## ordered MgS0.5Se0.5 in R-3m, -3% biaxial strain in the (0001) plane
hybrid DFT (HSE06) results
calculated band gap E_g: 2.71 eV